Calculated properties

PBE predicts that Sc3Zn2InO8 (space group Cm) (+1% biaxial strain in the (010) plane) has a volume per atom of 13.0 Å^3/atom.